{"compound": "HgCd₅Se₆", "space_group": "R3", "system": "Sb_Se center (site 3 of 4), substitution level 1/12", "method": "BEEF-vdW", "remark": "doubtful: it includes the strain energy of another functional's geometry", "substitutional energy [eV]": 2.14}
{"compound": "Sn₂SrBaSe₄", "space_group": "P2/m", "system": "Ge_Sn center (site 1 of 2), substitution level 1/8", "method": "r²SCAN-L", "remark": "doubtful: it includes the strain energy of another functional's geometry", "substitutional energy [eV]": 0.58}